DFT results

Within r2SCAN+D4, Y2Hg9Ge4F24 (P-3) is found to have an E_f of -2.42 eV atom⁻¹. α-KrF2 (I4/mmm) was studied in HSE06 hybrid DFT, where its calculated smallest valence-to-conduction band separation at the same k-point equals 5.10 eV.